With r2SCAN, we obtain for KCO2H (space group Cmcm) a lattice parameter along the a axis of 5.901 Å, a unit-cell parameter b of 6.725 Å, a length of lattice vector c of 6.866 Å, a calculated density of 2.051 g cm⁻³ and a mean nearest-neighbour distance of 1.510 Å.

When unstrained Ge2Y (Cc (tetragonal), I41/amd) is measured, the band gap is 0 eV (a metal, no gap). Calculations on Ge2Y (space group I41/amd) (-1% equibiaxial strain in (001)) with HSE06 yield a calculated Eg of 0.00 eV.